Ge2WZr2 [P4/mbm], Nb_{Zr}, 1-in-12 replacement | DFT-r2SCAN | substitution energy 1.05 eV
Ir2Si3Ti3 [Cmcm], Ru_{Ir}, 1-in-12 replacement | DFT-r2SCAN | substitution energy 0.55 eV
Au5Ag2In6Sb2 [P1], Sn substituting for In (site 4 of 6), 1 in 12 | DFT-r2SCAN | substitution energy 0.38 eV
WC-type NbN [P-6m2], Pt substituting for Nb, 1 in 18 | DFT-HSE06 | substitution energy 5.26 eV
AuPt3 [Pm-3m], Fe_{Au}, 1-in-8 replacement | DFT-r2SCAN | substitution energy -1.39 eV
AgTi2 [I4/mmm], Fe_{Ag}, 1-in-9 replacement | DFT-PBEsol | substitution energy 0.55 eV
HfTiSe3Te [P21/m], Ta substituting for Ti, 1 in 4 | rVV10 | substitution energy 1.09 eV
BiInS3 [Pnma], As_{Bi}, 1-in-8 replacement | DFT (LDA) (remark: doubtful: it includes the strain energy of another functional's geometry) | substitution energy 0.86 eV
BaYAgTe3 [Cmcm], Sb substituting for Te (3-fold site), 1 in 18 | DFT (LDA) (remark: doubtful: it includes the strain energy of another functional's geometry) | substitution energy 1.63 eV
Al3Pt2 [P-3m1], Pb_{Al} (11-fold site), 1-in-27 replacement | BEEF-vdW | substitution energy 2.53 eV
PtNi3Si5 [P3m1], In substituting for Si (site 5 of 5), 1 in 20 | DFT-PBEsol | substitution energy 1.58 eV
CoFeGe2Sc [I-4m2], Zn_{Fe}, 1-in-5 replacement | DFT-r2SCAN | substitution energy 0.08 eV
Cu4HfIr [F-43m], Co_{Ir}, 1-in-4 replacement | DFT-r2SCAN | substitution energy 1.15 eV
CrN2W [Cm], Nb_{W}, 1-in-8 replacement | DFT-PBEsol | substitution energy -1.98 eV
B2Co3Sc [P6/mmm], Ta_{Sc}, 1-in-6 replacement | PET-MAD-S 1.6 (machine-learned potential) | substitution energy 0.75 eV
L12 MnNi3, substitutional vanadium on the Mn site, 1-in-8 replacement | PET-OMat-S (machine-learned potential) | substitution energy -0.47 eV
Ba2O6RhZr [Fm-3m], Hf_{Zr}, 1-in-4 replacement | MACE-MPA-0 (machine-learned potential) | substitution energy -0.61 eV
Mg3HgSe4 [P-43m], Sb substituting for Se, 1 in 16 | DFT-PBEsol | substitution energy 2.92 eV
GeIn2Pd5 [Pbam], Si_{In}, 1-in-8 replacement | DFT-HSE06 | substitution energy 0.14 eV
B2Co5P [Fmmm], Fe_{Co} (4-fold site), 1-in-20 replacement | SevenNet-0 (machine-learned potential) | substitution energy -0.07 eV
Ti5V3C2N2 [Cm], O substituting for C (next to 3 Ti and 3 V), 1 in 4 | r2SCAN+D3(BJ) | substitution energy -2.81 eV
Ag6SnSb [P4/mmm], In substituting for Sn, 1 in 4 | PET-OMat-S (machine-learned potential) | substitution energy -0.13 eV
Ba2SrTi3O9 [Cm], Y substituting for Ba, 1 in 4 | optB88-vdW (remark: doubtful: it includes the strain energy of another functional's geometry) | substitution energy -0.13 eV
gamma-InSe [R3m], Ir substituting for In (site 2 of 2), 1 in 14 | PET-OMat-S (machine-learned potential) (remark: doubtful: it includes the strain energy of another functional's geometry) | substitution energy 2.70 eV
MgSc2Ru4Al [P4/mmm], Si substituting for Al, 1 in 4 | DFT-HSE06 | substitution energy -0.60 eV
Bi2INdO4 [P4/mmm], La_{Nd}, 1-in-4 replacement | DFT-r2SCAN (remark: doubtful: it includes the strain energy of another functional's geometry) | substitution energy -1.50 eV
Pb5Se2Sn2Te5 [Cm], Na_{Pb} (site 5 of 5), 1-in-15 replacement | DFT (LDA) (remark: doubtful: it includes the strain energy of another functional's geometry) | substitution energy -0.74 eV
CCrHfN [P4/mmm], W_{Hf}, 1-in-8 replacement | DFT-PBEsol | substitution energy 1.40 eV
SiTiZr [P31m], Ge_{Si} (next to 6 Ti and 3 Zr), 1-in-9 replacement | DFT-HSE06 (remark: doubtful: it includes the strain energy of another functional's geometry) | substitution energy 0.31 eV
D022 vanadium trialuminide, Co_{V}, 1-in-9 replacement | DFT-PBEsol | substitution energy 0.64 eV
Nb2TiMoC4 [I-4m2], Fe substituting for Mo, 1 in 4 | OFR2 (remark: doubtful: it includes the strain energy of another functional's geometry) | substitution energy 1.88 eV
chalcopyrite ZnSiP2 [I-42d], Ni substituting for Zn, 1 in 8 | DFT-HSE06 (remark: doubtful: it includes the strain energy of another functional's geometry) | substitution energy 0.89 eV